Computed values

Compound & Case & Theory & Remark & C_Q(¹⁷O) [MHz] & η (EFG) \\
\hline
amorphous InGaZnO$_{4}$ with a low mass density of 4.75 g cm⁻³ & O atom (bonded to 2 In, 1 Ga and 1 Zn; 3.23 Å from the defect) at an O vacancy (charge 0; the missing O was bonded to 2 Ga and 1 Zn; nearest metals Ga at 2.1 Å, Ga at 2.4 Å, Zn at 2.6 Å, In at 3.6 Å and In at 3.6 Å) & r²SCAN & such values missed their lab check; a learned potential made the glass & -2.58 & 0.28 \\